clean β-Ga₂O₃(010) slab, ordered monolayer of the phosphonic acid C8H19O3P (R-PO(OH)2 → RPO3H* + H*, R = octyl, H* on a surface anion), molecules packed at 2.91 per nm², 2 to a cell | optB88-vdW on rev-vdW-DF2 geometries (remark: this kind of calculation missed its lab check; such changes were mostly too negative; protons moved, so the layer isn't quite the equation's product; includes a rearrangement of the surface) | WF shift vs. uncoated substrate (flat-band vacuum-level step): -1.08 eV
adsorbate-free monoclinic ZrO₂(001) surface, ordered monolayer of the amine C12H27N (R-NH2 → RNH2*, R = dodecyl), molecules packed at 3.73 per nm², 1 to a cell | r2SCAN+rVV10 on rev-vdW-DF2 geometries (remark: this kind of calculation missed its lab check; such changes were mostly too negative; the surface may rebuild to a lower form) | WF shift vs. uncoated substrate (flat-band vacuum-level step): -2.34 eV
pristine α-Al₂O₃(11̄02), ordered monolayer of the alcohol C12H26O (R-OH → RO* + H*, R = dodecyl, H* on a surface anion), molecules packed at 4.11 per nm², 1 to a cell | optB88-vdW on rev-vdW-DF2 geometries (remark: this kind of calculation missed its lab check; such changes were mostly too negative) | WF shift vs. uncoated substrate (flat-band vacuum-level step): -0.51 eV
clean rutile GeO₂ (110) surface, ordered monolayer of the phosphonic acid C10H6F17O3P (R-PO(OH)2 → RPO3H* + H*, R = 1H,1H,2H,2H-perfluorodecyl, H* on a surface anion), molecules packed at 3.74 per nm², 2 to a cell | BEEF-vdW on rev-vdW-DF2 geometries (remark: this kind of calculation missed its lab check; sensitive to the slab's thickness; such changes were mostly too negative; a proton has passed between the heads, so the equation gives their average form) | WF shift vs. uncoated substrate (flat-band vacuum-level step): -0.62 eV